When a complex of the silicon vacancy and a substitutional scandium impurity at the silicon site in 4H-SiC (space group P63mc, no. 186) (hexagonal and quasi-cubic Si sites, net spin 2 μB at charge -1 and 3 μB at charge -2, metastable configuration at charge -1) is calculated with HISS (remark: the same atoms are lower as another defect; may be a broken-symmetry spin state; the spin is unsure; the pair isn't bound at some charges; such barriers missed their lab check, and real ones can be far lower), the classical e⁻ capture barrier (CCD curve crossing, q_initial = -1) is 1.80 eV and the Marcus activation energy for electron capture by the defect in charge state -1 is 1.68 eV.